Simulation summary

Task: estimate the HSE06 result for vacancy-assisted diffusion of substitutional Se on As sites in zinc-blende boron arsenide (space group F-43m) (neutral) (remark: In r2SCAN the search met a form with two or more host atoms on other elements' sites, 4.9 eV under the path's top; The r2SCAN search in 64 sites also met a path whose top is at only about 6.1 eV; The program warned of unstable_filling at the lowest form or on the highest hop, so an electronic state may not be the lowest; At the highest saddle the closed shell isn't the lowest electronic state).
Answer: energy barrier for three-dimensional migration 6.72 eV

Task: estimate the HSE06 result for O diffusion via vacancies in bixbyite indium sesquioxide (+2 charge state) (remark: not checked against measurements).
Answer: hopping barrier ΔE_mig (single hop, 3rd shortest distance, d = 2.96 Å) 0.56 eV

Q: What does RPA+ on HSE06's orbitals give for Co diffusing interstitially in silicon (+1 charge state, unpaired electrons: 2)?
A: The migration barrier in all three dimensions is 0.66 eV.

Q: What does HSE06 give for vacancy-assisted diffusion of substitutional Sn on Ga sites in β-gallia (-2 charge state) (remark: r2SCAN's barrier changed by -0.33 eV from the smaller supercell to the larger, so it may not be converged in the cell's size; r2SCAN's value in the smaller cell, where this and the later corrections are taken, differs from the larger cell's by 0.33 eV; this method missed its lab check)?
A: The migration barrier along [0 1 0] is 2.91 eV.

Task: estimate the r2SCAN on a learned potential's paths result for F diffusion via vacancies in fluorite calcium fluoride (ion charge: -1, path: the easiest).
Answer: migration barrier 0.28 eV

Task: estimate the r²SCAN result for B diffusing interstitially in indium(III) phosphide (+1 charge state).
Answer: migration barrier in all three dimensions 0.77 eV

Q: What does r2SCAN on a learned potential's paths give for Cr diffusing interstitially in Cr1 Ta1 Zr1 (space group Imma) (path: the easiest)?
A: The migration barrier is 0.40 eV.

Q: What does RPA+ on r2SCAN's orbitals give for Mg diffusing interstitially in zinc-blende boron nitride (+2 charge state) (remark: this method missed its lab check)?
A: The migration barrier in all three dimensions is 1.58 eV.

Q: What does r²SCAN give for I diffusion via vacancies in rock-salt lithium iodide (+1 charge state)?
A: The migration energy for a single jump over the shortest distance (4.26 Å) is 0.67 eV.

Q: What does r²SCAN give for P diffusing interstitially in polar orthorhombic hafnium dioxide (space group Pca2_1) (+5 charge state)?
A: The migration barrier along [0 0 1] is 1.44 eV, the two-dimensional migration barrier ΔEm in the (0 1 0) plane (upper limit) is 1.93 eV and the Em (3D, upper bound) is 2.99 eV.

Q: What does r²SCAN give for Zn diffusing interstitially in cadmium telluride (+2 charge state)?
A: The energy barrier for three-dimensional migration is 0.73 eV.

Q: What does r²SCAN give for Cl diffusing interstitially in 3C-silicon carbide (space group F-43m) (+1 charge state)?
A: The energy barrier for three-dimensional migration is 1.62 eV.

Task: estimate the HSE06 result for vacancy-assisted diffusion of substitutional Sn on Zn sites in zinc(II) oxide (neutral).
Answer: migration energy in the (0 0 1) plane 1.38 eV and highest transition state energy for dopant hopping 1.25 eV

Q: What does r2SCAN on a learned potential's paths give for Mg diffusion via vacancies in hexagonal Laves phase CaMg2 (path: the easiest)?
A: The migration barrier is 0.56 eV.

Task: estimate the r²SCAN result for Mo diffusing interstitially in rhombohedral lanthanum aluminum oxide (space group R-3c) (+2 charge state, unpaired electrons: 4) (remark: If the spin changes on the way, to 2 unpaired electrons, the barrier in r2SCAN could be as low as 0.89 eV; If the spin changes on the way, to 2 unpaired electrons, the barrier in HSE06 could be as low as 0.89 eV; If the spin changes on the way, to 0 unpaired electrons, the barrier in r2SCAN in the smaller cell could be as low as 1.03 eV; In r2SCAN, in the smaller cell, this record's own spin lies at only 1.24 eV at the highest saddle of the path with 0 unpaired electrons).
Answer: energy barrier for three-dimensional migration 2.16 eV

Task: estimate the RPA+ on HSE06's orbitals result for Ca diffusing interstitially in corundum aluminium oxide (+2 charge state) (remark: r2SCAN's value in the smaller cell, where this and the later corrections are taken, differs from the larger cell's by 0.29 eV; this method missed its lab check).
Answer: migration barrier in all three dimensions 3.30 eV